{"formula": "GaN", "sg": "P63mc", "case": "Sn on Ga's site at the threading screw (c-type) dislocation, Burgers vector [0001], line along [0001], lowest core structure found, one defect per 10.4 Å of line", "xc": "r2SCAN", "remark": "not checked against measurements", "core-site defect level (+1/-1) above bulk E_v [eV]": 1.97}
{"formula": "reaction Sc(Me-amd)3* → Sc(CH3NC(CH3)NCH2)(Me-amd)2* + H* on Al/Sc-terminated Al3Sc(111)", "case": "Me-amd: N,N'-dimethylacetamidinate", "xc": "optB88-vdW//rev-vdW-DF2", "remark": "this method puts whole depositions too far uphill", "ΔE_rxn (species adsorbed separately) [eV]": -0.10}
{"formula": "a-InGaZnO (In:Ga:Zn = 1:3:6)", "case": "Zn atom (bonded to 4 O; 3.79 Å from the defect) at interstitial H (charge -1; as a hydroxyl; nearest metals Zn at 2.3 Å, Zn at 2.4 Å, Ga at 2.4 Å, Zn at 2.7 Å and Zn at 2.9 Å)", "xc": "LAK on r²SCAN geometries", "remark": "such values missed their lab check; a learned potential made the glass; metals trap two of the electrons, and in HSE06 such forms are almost never as stable as charge +1", "nuclear quadrupole coupling constant C_Q of ⁶⁷Zn [MHz]": 23.9}
{"formula": "amorphous SiO2 with 4.1 OH per nm²", "case": "surface O atom (bonded to Si, and to Si of the adsorbate; 0.4 Å below the adsorbate-free surface's top heavy atom) beside the adsorbed product of the step O-SiH(NMe2)2* → O-SiH(NMeCH2)* + HNMe2 (earlier: SiH(NMe2)3 binds at O-H and loses NMe2 as HNMe2), coverage 0.69 per nm²", "xc": "r²SCAN ΔSCF on r²SCAN+rVV10 geometries", "remark": "its lab check passed, but had no case like this; one small patch, and a learned potential made the glass; the surface is metastable, as it has a lower form; the product may have lower forms", "O 1s core ionization energy (relative to the vacuum level of the surface with no adsorbate, calibrated using one experimental peak) [eV]": 538.47, "O 1s binding energy shift relative to the substrate peak [eV]": 0.26, "initial-state O 1s chemical shift referenced to the substrate signal [eV]": 0.21, "final-state contribution to the O 1s core-level shift relative to the substrate peak [eV]": 0.05}
{"formula": "the reaction AlF* + H* → Al* + HF* on Al/Rh-terminated RhAl(110)", "xc": "optB88-vdW//rev-vdW-DF2", "remark": "this method puts whole depositions too far uphill", "ΔE_rxn (species adsorbed separately) [eV]": 2.50}
{"formula": "distorted cubic TaN(100) without adsorbates", "case": "surface N atom (bonded to 4 Ta, and to Si of the adsorbate; 0.4 Å above the adsorbate-free surface's top heavy atom) beside reacted SiMe3(NMe2) (split into C3H9Si (on N) and C2H6N (on Ta)), adsorbate coverage of 0.65 per nm²", "xc": "r²SCAN on r²SCAN+rVV10 geometries", "remark": "the thin slab distorts; the surface is metastable, as it has a lower form; other products may be lower", "N Bader charge (ground state) [e]": -1.88, "q_Bader(N) with the core hole (hole charge included) [e]": -1.55}
{"formula": "non-crystalline SiCN hydrogenated to 39 at.% H (cell formula Si36N22C28H54)", "case": "reaction Si-H + HBr → Si-Br + H2 of one molecule with one Si-H bond, cleavage of one typical 1.47 Å bond between the attacked Si (bonded to 1 H, 3 N) and H (bonded to 1 Si)", "xc": "transition-state theory on r²SCAN+rVV10", "remark": "not checked against measurements; the glass is a bond-switching model; no tunnelling or back reaction", "log10 of the frequency factor in s⁻¹ at 900 °C, zero-point term included": 12.7}
{"formula": "wz-ZnO:Na,In with 8.33% Na and 8.33% In as percentages of all cation sites", "case": "stress-free, Zn40Na4In4O48 SQS supercell, one configuration, monodomain", "xc": "PBEsol", "remark": "the same calculation in r2SCAN+rVV10 missed its lab check; the gap is narrow, which makes responses unsure", "piezoelectric modulus d33 [pm/V]": 16.1, "piezoelectric modulus d31 [pm/V]": -7.6, "piezoelectric modulus d15 [pm/V]": -14.6, "thin-film piezoelectric coefficient d33,f along c, substrate-clamped [pm/V]": 7.60}
{"formula": "a-InGaZnO (In:Ga:Zn = 2:1:2)", "case": "O atom (neighbours Ga at 1.95 Å (which has 4 O), Zn at 2.09 Å (4 O), In at 2.13 Å (5 O), In at 2.28 Å (6 O); 2.47 Å from the defect) at an O vacancy (charge +2; the missing O was bonded to 3 In; nearest metals In at 2.2 Å, In at 2.9 Å, In at 3.0 Å, Zn at 3.1 Å and Ga at 3.6 Å), smeared by 1 eV, energy axis anchored to the peak position measured for ZnO", "xc": "r²SCAN with half a core hole", "remark": "such values missed their lab check; a learned potential made the glass", "O K-edge XANES onset energy at σ = 0.25 Mb [eV]": 531.92, "centroid energy of the O K-edge absorption spectrum between 528 and 548 eV [eV]": 538.50, "location of the 1st of 2 maxima in the O K-edge absorption cross-section [eV]": 535.7, "energy of the 2nd of 2 maxima in the oxygen K-edge X-ray absorption spectrum [eV]": 537.9}
{"formula": "Si2N2O (amorphous)", "case": "reaction Si-N + NH3 → Si-NH2 + H-N of one molecule with one Si-N bond, at one 1.87 Å bond picked for a low product, with the attacked Si bonded to 1 O and 3 N, and the leaving N to 3 Si at angles of 89° and 153° to the bond, at the transition state", "xc": "r²SCAN+rVV10", "remark": "a learned potential made the glass; the highest of 2 saddles", "imaginary wavenumber ν̃‡ with the spectator glass atoms fixed [cm^-1]": 1402, "internuclear distance r between the attacked silicon and the leaving nitrogen [Å]": 2.75, "distance of the molecule's nitrogen atom from the attacked silicon atom [Å]": 1.81, "distance of the transferred hydrogen atom from the molecule's nitrogen atom [Å]": 1.31, "internuclear distance r from the migrating H to the leaving-group N [Å]": 1.43}
{"formula": "ferroelectric LiNbO3", "case": "Mg replacing Nb", "xc": "HSE06", "d_NN(Mg–O) at q = +2 [Å]": 1.87, "Δr(Mg) from the lattice site, q = +2 [Å]": 0.80, "d_NN(Mg–O) at q = +1 [Å]": 1.91, "Δr(Mg) from the lattice site, q = +1 [Å]": 0.60, "d_NN(Mg–O) at q = -3 [Å]": 2.04, "Δr(Mg) from the lattice site, q = -3 [Å]": 0.07}
{"formula": "electron-impact fragmentation of RhH(CO)3 gas into the anion RhH(CO)2⁻ and the cation CO⁺", "xc": "ωB97M-V//ωB97X-D3(BJ)", "remark": "not checked against measurements", "thermodynamic threshold (T = 0 K) [eV]": 14.53}
{"formula": "wz-Al0.67Sc0.33N:Ca,Ti with 2.08% Ca and 2.08% Ti as percentages of all cation sites", "case": "stress-free, Al30Sc16TiCaN48 SQS supercell, one configuration, monodomain", "xc": "HSE06", "remark": "not checked against measurements", "piezoelectric tensor element e33 [C/m²]": 2.62, "piezoelectric tensor element e31 [C/m²]": -0.68, "piezoelectric tensor element e15 [C/m²]": -0.23, "effective thin-film piezoelectric coefficient e31,f [C/m²]": -2.46}
{"formula": "vapor-phase conversion of MoO2Br2 and SiCl4 into MoO2BrCl and SiBrCl3 by exchange of ligands", "xc": "CCSD(T)//ωB97X-D3(BJ)", "remark": "not checked against measurements; its basis overbinds saddles with such heavy atoms, so the barrier is probably too low", "activation enthalpy ΔH‡ at 298 K for the singlet pathway from isolated reactants [kJ/mol]": 126.6}
{"formula": "unsupported monoclinic θ-Al2O3(001) film (C2/m, 6 cation layers)", "case": "Miller indices referred to a 11.8 × 2.9 × 5.6 Å cell, 2×1 surface cell, 2 HF adsorbed per 34 Å² cell on each surface", "xc": "PBEsol on r²SCAN+rVV10 geometries", "remark": "not checked against measurements", "surface energy γ (mean of both faces, relative to the crystal and free HF at 0 K) [J/m2]": -0.7, "formation energy from bulk corundum (α, R-3c) and free HF molecules at 0 K [meV per cation]": -31.1, "energy of the crystal that it was cut from relative to the bulk α (corundum, R-3c) phase [meV per cation]": 94.7, "reaction energy per HF taken up by the bare film (negative if exothermic) [eV]": -3.264}
{"formula": "surface decomposition of MoCl5* to MoCl4* + Cl* on the Si termination of Mo5Si3(110)", "xc": "optB88-vdW//rev-vdW-DF2", "remark": "the same calculation in rev-vdW-DF2 missed its lab check; it probably has a faster way to split", "E_a from the adsorbed reactant [eV]": 0.12, "transition-state level on the energy profile, with the gas-phase reactant as zero [eV]": -3.65}
{"formula": "amorphous InGaZnO4 of low density (5.53 g/cm³)", "case": "Zn atom (bonded to 4 O; 3.81 Å from the defect) at an O vacancy holding two H (charge +2; as one H on metal and a hydroxyl; the missing O was bonded to 4 In; nearest metals In at 2.3 Å, In at 2.3 Å, In at 2.3 Å, In at 2.6 Å and Ga at 3.6 Å)", "xc": "r2SCAN", "remark": "such values missed their lab check; a learned potential made the glass", "nuclear quadrupole coupling constant C_Q of ⁶⁷Zn [MHz]": 26.3, "electric-field-gradient (EFG) asymmetry η": 0.59}
{"formula": "hydrogen-passivated (2×1) reconstruction of the germanium (001) surface, outside the reaction site", "case": "reaction SnH3* → SnH* + H2(g) (elimination from an adsorbed fragment; the group's H leaves with one of its own H atoms) at the two atoms of one dimer (Ge-SnH3 and Ge-H), slab model with a 2.56 nm² lateral cell", "xc": "HSE06-D3(BJ)//r²SCAN+rVV10", "remark": "not checked against measurements; a higher saddle may lie on the way; a lower path may exist; the surface rearranged as it relaxed", "activation barrier [eV]": 1.45, "reverse activation barrier measured from the adsorbed final state [eV]": 0.92}
{"formula": "polar orthorhombic HfO2 with both Si substitution (3.12% of cation sites) and uncompensated O-site vacancies (3.12% of O sites)", "case": "fully relaxed, single Hf31SiO62 SQS", "xc": "r²SCAN+rVV10", "effective number of nearest neighbors of Si": 5.4, "average length of bonds to Si [Å]": 1.810, "effective number of nearest neighbors of Hf": 6.5, "average length of bonds to Hf [Å]": 2.126, "effective number of nearest neighbors of O": 3.3, "average length of bonds to O [Å]": 2.106}
{"formula": "reaction Ru(EtCp)(dmpd)* → Ru(dmpd)* + (EtCp)* on Ru(0001) precovered with 10.1 H per nm²", "case": "1.59 nm² cell, dmpd: 2,4-dimethylpentadienyl", "xc": "RPBE//rev-vdW-DF2", "remark": "the layer rearranges into a higher form than its reference, and a lower one may exist; the search may have missed a lower arrangement of the layer; DFT didn't follow the whole path; the saddle is mainly another motion than the bond's breaking; the reactant is unbound in this method, so this means little", "E_a from the adsorbed reactant [eV]": 2.06}
{"formula": "the aqueous cleavage of the Si-O bond of SiF2-O in the ring SiF2O(SiH2O)3 (a cluster model of SiO2) by water", "case": "3 further explicit waters, in pure water, associative path", "xc": "ωB97M-V/C-PCM//B3LYP-D4", "remark": "this method missed its lab check", "relative free energy of the product complex (PC) at 25 °C, with the sum of the isolated reactants set to zero [kJ/mol]": 28.9}
{"formula": "isolated Cl adatom on a free-standing β-As monolayer", "xc": "HSE06", "remark": "such sites, shapes and spins missed their lab check", "overall spin moment when the charge is +1 [μB]": 0.0, "minimum Cl–As distance for defect charge +1 [Å]": 2.17, "height of chlorine above the surface atomic plane of the 2D layer (charge state +1) [Å]": 1.68, "net atomic charge of Cl from Bader analysis, charge state +1 [e]": -0.44, "overall spin moment when the charge is 0 [μB]": 1, "minimum Cl–As distance for defect charge 0 [Å]": 2.33}
{"formula": "a-InGaZnO (In:Ga:Zn = 2:1:1)", "case": "O atom (neighbours Zn at 1.97 Å (which has 4 O), In at 2.13 Å (5 O), In at 2.19 Å (5 O), In at 2.22 Å (5 O)), defect-free quenched configuration #1, spectral broadening 1 eV, measured ZnO peak used as the energy calibration standard", "xc": "r²SCAN with a full core hole", "remark": "not checked against measurements; a learned potential made the glass", "O K-edge XANES peak height (absolute cross section, peak 1 of 2) [Mb]": 1.16, "O K-edge absorption cross section at the 2nd of 2 peaks [Mb]": 0.99}
{"formula": "bare W(110) versus amorphous Ta2O5 with 4.7 OH per nm²", "case": "initial uptake of tetrakis(dimethylamido)hafnium after the inhibitor aniline (100 Pa; a full layer wherever it stays), precursor at 10 Pa", "xc": "transition-state theory on r²SCAN+rVV10 (no better than guessing on published processes)", "remark": "this method missed its lab check on sticking probabilities; first steps on ideal surfaces, not a film's selectivity; one patch of a glass that a learned potential made; the slab has a lower form; this approach missed its lab check on selectivity; uptake on Ta2O5 is rough; uptake on W(110) is rough", "log10(R_W(110)/R_Ta2O5) for uptake at 150 °C": -3.9, "log10(R_W(110)/R_Ta2O5) for uptake at 250 °C": 13.5, "log10(R_W(110)/R_Ta2O5) for uptake at 350 °C": 11.4}
{"formula": "GeSi3", "sg": "P-4m2, No. 115", "case": "N replacing Ge, atomically ordered alloy", "xc": "DD-RSH-CAM", "remark": "this method missed its lab check", "most positive thermodynamically stable charge state [e]": 1, "lower limit of the stable charge states [e]": -1}
{"formula": "bare Mo(110) versus amorphous SiO2 with 4.1 OH per nm²", "case": "initial uptake of HfCl4 after the inhibitor butanal (100 Pa; a layer with a one-molecule gap in each cell wherever it stays), precursor at 10 Pa", "xc": "transition-state theory on r²SCAN+rVV10 (no better than guessing on published processes)", "remark": "this method missed its lab check on sticking probabilities; first steps on ideal surfaces, not a film's selectivity; one patch of a glass that a learned potential made; the limits are for a further step that takes 1 s or no time; the slab has a lower form; this approach missed its lab check on selectivity; uptake on Mo(110) may be too high", "lower limit of log10 of the uptake-rate ratio Mo(110)/SiO2 at 150 °C": -10.7, "lower limit of log10 of the uptake-rate ratio Mo(110)/SiO2 at 250 °C": -11.9, "lower limit of log10 of the uptake-rate ratio Mo(110)/SiO2 at 350 °C": -12.7, "upper limit of the common logarithm of the uptake rate on Mo(110) divided by that on SiO2, 150 °C": -7.7, "upper limit of the common logarithm of the uptake rate on Mo(110) divided by that on SiO2, 250 °C": -7.0, "upper limit of the common logarithm of the uptake rate on Mo(110) divided by that on SiO2, 350 °C": -6.5}
{"formula": "SiHF3* → SiHF2* + F* on Mo(111)", "xc": "rev-vdW-DF2", "remark": "it probably has a faster way to split; the saddle is mainly another motion than the bond's breaking", "r(Si···F) of the scissile bond in the transition structure [Å]": 1.63, "abs(ν_imag) at the TS, rigid slab [cm^-1]": 146, "q_Bader(ads) at the TS [e]": -0.30, "ZPE correction to the forward barrier [eV]": -0.03}
{"formula": "bare W(110)", "case": "reaction CH3S* → CH3* + S* at a full inhibitor layer of methanethiol (bound by MeSH → CH3S* + ½ H2; 8.1 per nm²), 1.48 nm² cell", "xc": "RPBE//r²SCAN+rVV10", "remark": "r2SCAN+rVV10 missed its lab check on layers' densities and losses; other bonds change too; the products may lie far above their lowest places", "E_rxn, adsorbed final state [eV]": 0.50}
{"formula": "gas-phase reaction CH3CH2SH + Si(O)(OSiH3)3 → CH3CHSH + Si(OH)(OSiH3)3", "case": "second reactant: a molecular model of a non-bridging oxygen, which is an Si-O radical; surface modeled: silica", "xc": "ωB97X-D3(BJ)", "C–H interatomic distance for the bond that reacts in the first reactant [Å]": 1.10, "Mayer bond index for the C-H bond that reacts in the first reactant": 0.95, "partial charge on the reacting carbon atom of the first reactant (Hirshfeld) [e]": -0.09}
{"formula": "gaseous HfHF", "case": "name: fluorohydridohafnium", "xc": "ωB97M-V//ωB97X-D3(BJ)", "remark": "spin-contaminated", "S–T gap E_triplet − E_singlet (without ZPVE) [eV]": 0.43}
{"formula": "the reaction 5 Ni(CH2CHCH2)2(g) + 3/2 [AlCl3]2(g) → Ni5Al3(s) + 11/2 C2H4(g) + 19/2 C2H2(g) + 9 HCl(g)", "xc": "ωB97M-V with measured sublimation enthalpies and rev-vdW-DF2's formation energy of the solid", "remark": "this method missed its lab check", "ΔH_rxn(298 K) [eV]": 20.17}
{"formula": "W/o-Hf0.5Zr0.5O2/W stack in short circuit ((001)-oriented Pca2_1 film, (110)-oriented metal)", "case": "8 cation planes thick, ordered alloy, bcc W strained to fit the film, abrupt single-domain model, polarization counted from cubic fluorite, with 1/2 O removed and 1/2 N added for each outermost cation at its top interface, polarized away from the top interface, planes counted from the interface that the polarization points away from", "xc": "r²SCAN+rVV10", "remark": "not checked against measurements", "layer-projected DOS at the Fermi energy, cation layer 1 [per eV per cation]": 0.095, "layer-projected DOS at the Fermi energy, cation layer 2 [per eV per cation]": 0.0045, "layer-projected DOS at the Fermi energy, cation layer 3 [per eV per cation]": 0.00025, "layer-projected DOS at the Fermi energy, cation layer 4 [per eV per cation]": 2.2e-05, "layer-projected DOS at the Fermi energy, cation layer 5 [per eV per cation]": 4.9e-05, "layer-projected DOS at the Fermi energy, cation layer 6 [per eV per cation]": 0.00058}